| Crystal | Space group | Case | Theory | Remark | Formation enthalpy [eV] |
|---|---|---|---|---|---|
| Sn8Si7C | P1 | neutral silicon vacancy (site 3 of 7), 32-atom supercell, referenced to the pure elements | rSCAN | doubtful: it includes the strain energy of another functional's geometry | 0.22 |
| Y5Si3 | I4/mcm | neutral Y vacancy (8-fold site), 32-atom cell, Y-rich | PBEsol | doubtful: it relaxed to a cell whose proportions differ from the given one's by over 8% | 1.94 |
| Pd13Ni2 | P-1 | neutral Pd-on-Ni antisite, 30-atom cell, Ni-rich | optPBE-vdW | doubtful: it includes the strain energy of another functional's geometry | 0.01 |
| Al2AuMg8 | Immm | neutral hydrogen interstitial, 44-atom supercell, referenced to the pure elements | PBEsol | - | -0.07 |
| Al5Ga3N7As | Cm | neutral gallium vacancy (site 1 of 3), 32-atom supercell, referenced to the pure elements | r2SCAN | - | 1.74 |
| Ga3In2As3Sb2 | Cm | neutral arsenic vacancy (next to 3 Ga and 1 In), 30-atom supercell, referenced to the pure elements | MS-PBEl | doubtful: it includes the strain energy of another functional's geometry | 2.48 |
| SnSi2N4 | Cc | neutral Li interstitial, 28-atom cell, from the pure elements | LAK | doubtful: it includes the strain energy of another functional's geometry | 2.07 |
| Ir3HfCa2 | P63/mmc | neutral calcium vacancy, 36-atom supercell, referenced to the pure elements | r2SCAN | - | 2.05 |
| AlGa6YN8 | P-42m | neutral aluminum-on-gallium antisite defect (site 2 of 3), 32-atom supercell, referenced to the pure elements | LAK | doubtful: it includes the strain energy of another functional's geometry | -1.72 |
| Rh2SrSiGe | I4mm | neutral silicon vacancy, 25-atom supercell, referenced to the pure elements | r²SCAN+SOC | - | 3.17 |
| Zn4SeTe3 | P3m1 | neutral zinc self-interstitial, 32-atom supercell, referenced to the pure elements | PBEsol | - | 1.80 |
| InSc3N4 | Cmmm | neutral nitrogen vacancy (site 1 of 4), 32-atom supercell, referenced to the pure elements | HSE06 | doubtful: it includes the strain energy of another functional's geometry | 2.82 |
| RhSrO6At | P312 | neutral hydrogen interstitial, 27-atom supercell, referenced to the pure elements | r2SCAN | - | 2.40 |
| Sn5Ge6C | Cm | neutral C interstitial, 36-atom cell, from the pure elements | BEEF-vdW | doubtful: it includes the strain energy of another functional's geometry | 1.37 |
| Si7GeSn6 | Imm2 | neutral tin vacancy (site 5 of 6), 28-atom supercell, referenced to the pure elements | r2SCAN | doubtful: a reported test of magnetic order or of stability may not show what is said of it | 1.67 |
| Al2NbTi | P4/mmm | neutral niobium vacancy, 32-atom supercell, referenced to the pure elements | SevenNet-0 (machine-learned potential) | - | 1.58 |